Computed values

GaCH3Te in #156 was studied in HSE06, where its theoretical VBM–CBM gap equals 3.0 eV.

Within HSE06, MnIn16GeAs6Se36 in #1 is found to have a theoretical VBM–CBM gap of 1.2 eV.

Within HSE06, Rb2Zn2ThSeS4 in C2/c is found to have a theoretical VBM–CBM gap of 2.4 eV.

BeGaAsTe in #31 was studied in HSE06, where its theoretical VBM–CBM gap equals 2.2 eV.

K19BaO(CN2)8F3 in #8 was studied in HSE06, where its theoretical VBM–CBM gap equals 4.5 eV.

Within r2SCAN+rVV10, TiGeTe4 in #36 is found to have a theoretical VBM–CBM gap of 0.3 eV.

Ca2Pd3O5 in Cmmm was studied in r2SCAN, where its theoretical VBM–CBM gap equals 0.0 eV.

Within HSE06, Ba15V32Sb2O83(SeO3)15 in P1 is found to have a theoretical VBM–CBM gap of 2.6 eV.